First-principles data

With r2SCAN+rVV10, we obtain for orthorhombic KCuThSeS$_{2}$ (Cmcm) a n(K 3p) per atom summed over filled states of 6.0, a DOS-weighted average of E − E$_{VBM}$ over occupied K 3p states of -13.47 eV, a n(Cu 3d) per atom summed over filled states of 9.7, a DOS-weighted average of E − E$_{VBM}$ over occupied Cu 3d states of -1.65 eV, a n(Th 6d) per atom summed over filled states of 2.4 and a n(Th 5f) per atom summed over filled states of 0.7.
Calculations on rhombohedral Tl$_{2}$GeTeO$_{6}$ (R3) with r2SCAN+rVV10 yield a n(O 2p) per atom summed over filled states of 5.0 and a DOS-weighted average of E − E$_{VBM}$ over occupied O 2p states of -3.69 eV.
With DFT-r2SCAN, we obtain for Na2Zn(PO4)(OH) (P21/c) a n(O 2p) per atom summed over filled states of 5.2 and a DOS-weighted average of E − E$_{VBM}$ over occupied O 2p states of -2.45 eV.
Calculations on Mg2VRh3 (P4/mmm) with DFT-r2SCAN yield a n(V 3d) per atom summed over filled states of 3.7, a V 3d-band center vs. E$_{F}$ (occupied states) of -2.66 eV, a n(Rh 4d) per atom summed over filled states of 8.6 and a Rh 4d-band center vs. E$_{F}$ (occupied states) of -2.68 eV.
Calculations on orthorhombic LiLa$_{4}$NiO$_{8}$ (Cmmm) with r2SCAN+U yield a n(La 5d) per atom summed over filled states of 1.2, a DOS-weighted average of E − E$_{VBM}$ over occupied La 5d states of -2.35 eV, a n(La 4f) per atom summed over filled states of 0.2, a DOS-weighted average of E − E$_{VBM}$ over occupied La 4f states of -1.52 eV, a n(Ni 3d) per atom summed over filled states of 8.0 and a DOS-weighted average of E − E$_{VBM}$ over occupied Ni 3d states of -3.29 eV.
With DFT-r2SCAN, we obtain for monoclinic Na$_{2}$Ag$_{2}$PuSe$_{4}$ (C2/m) a n(Ag 4d) per atom summed over filled states of 9.8, a DOS-weighted average of E − E$_{VBM}$ over occupied Ag 4d states of -3.89 eV, a n(Pu 6d) per atom summed over filled states of 2.4, a n(Pu 5f) per atom summed over filled states of 5.2, a DOS-weighted average of E − E$_{VBM}$ over occupied Pu 5f states of -1.44 eV and a n(Se 4p) per atom summed over filled states of 4.7.
With DFT-r2SCAN, we obtain for La3HfN4 (Cmmm) a n(La 5d) per atom summed over filled states of 1.5, a La 5d-band center vs. E$_{F}$ (occupied states) of -2.74 eV, a n(La 4f) per atom summed over filled states of 0.2, a La 4f-band center vs. E$_{F}$ (occupied states) of -2.28 eV, a n(Hf 5d) per atom summed over filled states of 2.0 and a Hf 5d-band center vs. E$_{F}$ (occupied states) of -3.11 eV.
Calculations on tetragonal ScPd$_{5}$Zn$_{2}$ (I4/mmm) with DFT-r2SCAN yield a n(Sc 3d) per atom summed over filled states of 1.7, a Sc 3d-band center vs. E$_{F}$ (occupied states) of -2.79 eV, a n(Pd 4d) per atom summed over filled states of 9.4, a Pd 4d-band center vs. E$_{F}$ (occupied states) of -3.06 eV, a n(Zn 3d) per atom summed over filled states of 10 and a Zn 3d-band center vs. E$_{F}$ (occupied states) of -7.37 eV.
With DFT-r2SCAN, we obtain for tetragonal V$_{2}$WRu (P4/mmm) a n(V 3d) per atom summed over filled states of 3.8, a V 3d-band center vs. E$_{F}$ (occupied states) of -2.40 eV, a n(W 5d) per atom summed over filled states of 5.1, a W 5d-band center vs. E$_{F}$ (occupied states) of -2.67 eV, a n(Ru 4d) per atom summed over filled states of 7.3 and a Ru 4d-band center vs. E$_{F}$ (occupied states) of -3.36 eV.
With r2SCAN+rVV10, we obtain for hexagonal BiCu$_{2}$Te$_{2}$ (P6$_{3}$/mmc) a n(Bi 6s) per atom summed over filled states of 1.9, a Bi 6s-band center vs. E$_{F}$ (occupied states) of -11.13 eV, a n(Bi 6p) per atom summed over filled states of 3.1, a Bi 6p-band center vs. E$_{F}$ (occupied states) of -3.91 eV, a n(Cu 3d) per atom summed over filled states of 9.7 and a Cu 3d-band center vs. E$_{F}$ (occupied states) of -3.26 eV.
Calculations on Sc2Ni2Sn3 (Cmcm) with DFT-r2SCAN yield a n(Sc 3d) per atom summed over filled states of 1.9, a Sc 3d-band center vs. E$_{F}$ (occupied states) of -1.78 eV, a n(Ni 3d) per atom summed over filled states of 8.9, a Ni 3d-band center vs. E$_{F}$ (occupied states) of -1.79 eV, a n(Sn 5s) per atom summed over filled states of 1.4 and a Sn 5s-band center vs. E$_{F}$ (occupied states) of -7.76 eV.
Calculations on monoclinic Yb$_{2}$Cu(BO$_{3}$)$_{2}$ (C2/m) with DFT-r2SCAN yield a n(Yb 5d) per atom summed over filled states of 0.9, an Yb 5d-band center vs. E$_{F}$ (occupied states) of -6.23 eV, a n(Yb 4f) per atom summed over filled states of 13.5, an Yb 4f-band center vs. E$_{F}$ (occupied states) of -0.93 eV, a n(Cu 3d) per atom summed over filled states of 9.7 and a Cu 3d-band center vs. E$_{F}$ (occupied states) of -1.82 eV.